## anatase-type SnO2 [I41/amd], +2.4% biaxial strain in the (001) plane, other dimensions held
r²SCAN results
conduction-band effective mass: 0.24 m_0
experiment: unstrained SnO2 (rutile, P42/mnm): electron mass 0.24 m_e

## PbSn2O3 [P4/nmm]
rev-vdW-DF2 results
calculated band gap: 0.45 eV

## Ge3Si [P63mc, No. 186], (0001) in-plane biaxial strain of -1.6%
GGA-PBEsol results
strain perpendicular to the (0001) plane: 0.595 %

## GeSi3O8 [C2, No. 5], uniaxially strained by -1.6% along [100]
r²SCAN results
calculated smallest direct gap: 5.327 eV

## half-Heusler TaRuSb
PET-OMat-S+D3(BJ) (machine-learned potential) results
mean atomic volume: 19.2 Å³/atom

## NaLiO [P63/mmc, No. 194]
DFT-LDA results
hole effective mass (harmonic mean over directions): 1.430 m_0

## Sn2SiGeO8 [Immm, No. 71], (001) plane strained biaxially by +3%, remaining dimensions unchanged
MACE-MPA-0 (machine-learned potential) results
ΔE vs. the undeformed cell: 33.76 meV per atom
average in-plane stress (tensile positive): 15.72 GPa

## W3MoO12 [R-3, No. 148]
GGA-PBE results
a-axis length: 10.83 Å
unit-cell edge length c: 6.634 Å
crystal density: 6.202 g/cm^3
average distance from each atom to its closest neighbor: 1.913 Å
minimum distance from O to its nearest neighbors: 1.911 Å
longest O–X distance (X = first-shell neighbor): 1.920 Å

## ScInAl2N4 [Ama2]
GGA-PBEsol results
mean atomic volume: 12.5 Å³/atom

## Hf3IrSi4 [Pm, No. 6]
GGA-PBEsol results
average of the 7 shortest interatomic distances from the Hf site: 2.714 Å

## Rb2TaNbO6 [Pmm2, No. 25], under 20 GPa
GGA-PBEsol results
mean atomic volume: 12.0 Å³/atom

## VNbO4 [Pc, No. 7]
GGA-PBEsol results
shortest interatomic distance involving V: 1.928 Å

## ScBN2 [P3m1, No. 156]
GGA-PBEsol results
enthalpy of formation: -0.83 eV atom⁻¹

## InGaAsSb [R3m, No. 160]
GGA-PBEsol results
a-axis length: 4.306 Å
unit-cell edge length c: 21.34 Å
crystal density: 5.541 g/cm^3
average distance from each atom to its closest neighbor: 2.608 Å
minimum distance from Ga to its nearest neighbors: 2.580 Å
longest Ga–X distance (X = first-shell neighbor): 2.644 Å

## KNbS3 [R3m, No. 160]
GGA-PBEsol results
remark: without LO-TO splitting
top zone-centre optical mode: 383 cm-1

## AuGa3 [I4/mmm]
r2SCAN+SOC results
remark: doubtful: it includes the strain energy of another functional's geometry
structural energy difference relative to the Amm2 form: 75.30 meV per atom

## Sc3InGa2N6 [C2/m, No. 12], C2/m site ordering, fraction of unlike pairs = 53%
GGA-PBEsol results
mean atomic volume: 10.9 Å³/atom

## Cd2SeTe [P3m1, No. 156], uniaxial strain ∥ [1-100]: -3%, transverse dimensions constant
GGA-PBEsol results
average distance from each atom to its closest neighbor: 2.648 Å
minimum distance from Te to its nearest neighbors: 2.739 Å
longest Te–X distance (X = first-shell neighbor): 2.780 Å

## In3ScO6 [R3, No. 146]
GGA-PBE results
calculated band gap: 2.06 eV

## anti-CdCl2-type caesium oxide, (0001) plane strained biaxially by -3.6%, remaining dimensions unchanged
GGA-PBEsol results
average distance from each atom to its closest neighbor: 2.779 Å
minimum distance from Cs to its nearest neighbors: 2.779 Å
longest Cs–X distance (X = first-shell neighbor): 2.779 Å

## yttrium niobate [P21/c, No. 14], (100) in-plane biaxial strain of -1%
GGA-PBEsol results
hole effective mass (harmonic mean over directions): 3.590 m_0
ΔE vs. the undeformed cell: 2.754 meV per atom
average in-plane stress (tensile positive): -3.138 GPa

## WMoSe4 [P-6m2, No. 187]
PBE+D3(BJ) results
static relative permittivity: 14.0

## Mn2SeTe, sheet
HSE results
calculated band gap: 0.00 eV

## In2PAs [Cm, No. 8]
PET-OMat-S (machine-learned potential) results
mean atomic volume: 28.0 Å³/atom